Calculated properties

bare (110)-oriented tungsten surface, surface W atom (bonded to 10 W, and to Si of the adsorbate; 0.1 Å above the adsorbate-free surface's top heavy atom) beside reacted SiH2I2 (split into SiH2 (on W) and 2 × I (on W)), adsorbate coverage of 0.88 per nm² by RPBE ΔSCF on r²SCAN+rVV10 geometries (remark: its lab check passed, but had no case like this; other products may be lower) → binding energy E_b of the tungsten 4f7/2 level with respect to the Fermi energy after calibration to one experimental line 31.16 eV, tungsten 4f7/2 core-electron binding energy shift (ΔCEBE) from the same level in the substrate -0.23 eV